With SG4, we obtain for TaCaN2 (R-3m, #166) a mean atomic volume of 11.8 A^3/atom.
With TM, we obtain for Al4TiAg3 (P4/mmm, #123) a mean atomic volume of 16.0 A^3/atom.